{"compound": "SrCa₃Ru₂Ga₂", "space_group": "Cm", "method": "SG4", "density of states within about 0.4 eV of the Fermi level [states/eV per atom]": 0.681}